DFT results

Calculations on interstitial H in amorphous In-Hf oxide (In:Hf = 5:1) (charge +1, as a hydroxyl whose O is bonded to In at 2.19 Å, In at 2.20 Å, In at 2.38 Å, with the next O 2.36 Å from H) with r²SCAN (remark: a learned potential made the glass; this method's wavenumbers just missed their lab check) yield a ν_O-H (harmonic) of 3718 cm^-1, an oxygen–hydrogen bond length of 0.966 Å and a net Bader charge of H of 0.56 e.
With r²SCAN, we obtain for interstitial hydrogen in amorphous SnO$_2$ (+1 charge state, OH with O bonded to Sn×2 (2.08/2.18 Å), d(H···O) = 1.66 Å to the next O) (remark: a learned potential made the glass; this method's wavenumbers just missed their lab check) a ν_O-H (harmonic) of 3098 cm^-1, an oxygen–hydrogen bond length of 0.997 Å and a net Bader charge of H of 0.64 e.